Calculated properties

Task: estimate the HISS result for the O-site N dopant in amorphous InGaZnO (In/Ga/Zn = 1/4/1) (O site, first coordination shell in the undefected structure: 3 Ga at 1.83, 1.87, 1.97 Å) (remark: a learned potential made the glass; not checked against measurements, and a related check on crystals missed; a single hole may be bound too weakly; one site in one model).
Answer: effective correlation energy U -0.04 eV

Task: estimate the ωB97X-D3(BJ) result for the oxidative addition reaction Co(CO)3 + SiH2Cl2 → CoH(SiHCl2)(CO)3 in the gas phase (remark: the bond is only partly broken in the product).
Answer: entropy of reaction at 298 K and 1 bar -158.5 J/(mol K) and reaction zero-point energy change ΔE_ZPE 2.9 kJ mol⁻¹

Task: estimate the r²SCAN result for a Ga atom (bonded to 4 O; 3.46 Å from the defect) at an O vacancy holding one H (charge -1; as H on metal; the missing O was bonded to 2 In and 1 Ga; nearest metals In at 1.6 Å, In at 2.0 Å, In at 2.9 Å, In at 3.5 Å and Ga at 3.5 Å) in InGaZnO4 (amorphous, low density, 5.24 g/cm³) (remark: such values missed their lab check; a learned potential made the glass; metals trap two of the electrons, and in HSE06 such forms are almost never as stable as charge +1).
Answer: ⁷¹Ga NMR quadrupolar coupling parameter C_Q 16.1 MHz and EFG asymmetry parameter η 0.61

Task: estimate the scalar-relativistic r²SCAN result for the Na + Al system (two neutral atoms in free space) (lowest state found, a positive value means Al is the positive end of the dipole).
Answer: dipole moment at a separation of 0.8 Å -2.64 D, dipole moment at a separation of 0.9 Å -2.95 D, dipole moment at a separation of 1 Å -3.22 D, dipole moment at a separation of 1.1 Å -3.47 D, dipole moment at a separation of 1.2 Å -3.67 D and dipole moment at a separation of 1.3 Å -3.83 D

Q: What does r²SCAN-D4//ωB97X-D3(BJ) give for gaseous AlMe2(iBu) (name: isobutyldimethylaluminium) (remark: this method's mean absolute error is over its lab check's limit)?
A: The vertical ionization potential is 8.67 eV.

Task: estimate the rev-vdW-DF2//r²SCAN+rVV10 result for the reaction In(tfac)* + Htfac(g) → In(tfac)2* + H* (on O) (tfac = trifluoroacetylacetonate) at a top In atom (originally bonded to 5 O) on clean (111) surface of bixbyite In2O3 (surface unit cell of 1.78 nm²) (remark: not checked against measurements; a state may be metastable).
Answer: reaction energy of ligand uptake -1.07 eV

Task: estimate the harmonic transition-state theory on r²SCAN+rVV10//rev-vdW-DF2 result for the reaction SiBr2I2* → SiBrI2* + Br* on Si-terminated TiSi(210) (axes b < c < a) (remark: the same calculation in rev-vdW-DF2 missed its lab check on barriers; an earlier saddle may be higher; it probably has a faster way to split; the saddle is mainly another motion than the bond's breaking).
Answer: lg(k_rev/s⁻¹) at 300 °C, site-normalised, unit coverages 2.7 and log10 of the reactive sticking probability at 300 °C 0.0

Q: What does HSE06-D3(BJ)//r²SCAN+rVV10 give for the reaction B(CH3)3(g) → B(CH3)2* + CH3* (dissociative adsorption) at the two atoms of one dimer (bare Ge and bare Ge) on Ge(001)-(2×1) with all other surface sites capped by H (surface cell area 2.56 nm²) (remark: not checked against measurements)?
A: The binding energy before reaction (negative if bound) is -0.50 eV and the energy of reaction, from isolated reactants to product is -1.46 eV.

Q: What does optB88-vdW//rev-vdW-DF2 give for SiCl2OH adsorbed on Mo/Si-terminated tetragonal MoSi2(110) (remark: the same calculation in rev-vdW-DF2 missed its lab check; some starts fell apart, so it may be short-lived)?
A: The formation energy with H2O(g), SiH4(g), HCl(g) and H2(g) as reference species is -4.04 eV.

Q: What does harmonic transition-state theory on optB88-vdW//rev-vdW-DF2 give for the reaction star-C4* → CCC* + C* on Si-terminated tetragonal WSi2(112) (star-C4: three bare carbon atoms around a fourth) (remark: the same calculation in rev-vdW-DF2 missed its lab check on barriers; the surface itself rearranges)?
A: The log10 of the forward rate coefficient in s⁻¹ at 200 °C is 6.1, the log10 of the forward rate coefficient in s⁻¹ at 300 °C is 7.5, the log10 of the forward rate coefficient in s⁻¹ at 400 °C is 8.4 and the lg(k_rev/s⁻¹) at 300 °C, site-normalised, unit coverages is 2.7.

Task: estimate the r²SCAN + one-dimensional multiphonon theory with HSE06 coupling result for a magnesium interstitial (Mg_i) in silicon-I (spin magnetic moments of 0 and 1 μB in charge states +2 and +1, respectively) (remark: depends on the cell's size; from an extrapolated curve; other routes probably dominate; such values missed their lab check badly, and real capture can be far faster).
Answer: electron capture cross-section σ_n at 300 K via direct multiphonon emission, defect charge q = +2 before capture 2.3e-20 cm²

Q: What does r²SCAN+rVV10//rev-vdW-DF2 give for dissociation of adsorbed HCHO into adsorbed HCO and an adsorbed H atom on Si-terminated MnP-type RhSi(011) (axes b < a < c) (remark: the same calculation in rev-vdW-DF2 missed its lab check)?
A: The energy barrier for the surface reaction from the adsorbed initial state is 0.96 eV and the E_TS relative to the gas-phase reactant is -0.90 eV.

Q: What does PBE0-D3(BJ) give for gaseous PH3?
A: The magnitude of the dipole moment is 0.63 D, the HOMO energy, E_HOMO is -7.89 eV, the calculated HOMO–LUMO gap is 7.65 eV, the vibrational zero-point energy is 62.8 kJ mol⁻¹, the standard molar entropy S°_m(298 K) is 210 J/(mol K) and the harmonic IR peak position of the most intense band is 2418 1/cm.

Q: What does G0W0@r²SCAN + r²SCAN relaxation energies give for Re on Ga's site in zinc-blende GaAs in F-43m (remark: spin-orbit coupling matters here, and is left out; less sure for a partly filled d or f shell; not converged with the cell's size; not checked against measurements)?
A: The transition level ε(1+/0) measured from the VBM is 0.36 eV.

Task: estimate the ωB97M-V//ωB97X-D3(BJ) result for the gas-phase dissociative ionization e⁻ + MnBr(CO)5 → MnBr(CO)4 + CO⁺ + 2 e⁻ (remark: not checked against measurements).
Answer: thermodynamic threshold (T = 0 K) 15.35 eV

Task: estimate the r²SCAN+rVV10 result for a C atom (in C6H17HfN2; bonded to 3 H and N; 3.9 Å above the adsorbate-free surface's top heavy atom) of the adsorbed product of the step O-Hf(NEtMe)3* + H2 → O-HfH(NEtMe)2* + HNEtMe (earlier: Hf(NEtMe)4 binds at O-H and loses NEtMe as HNEtMe) on α-cristobalite SiO2(101) with 4.9 single silanols per nm² (coverage 0.61 per nm²) (remark: the product may have lower forms).
Answer: shortest C–H bond length 1.09 Å, distance from C to its farthest bonded H neighbor 1.10 Å and interatomic distance between bonded C and N atoms 1.45 Å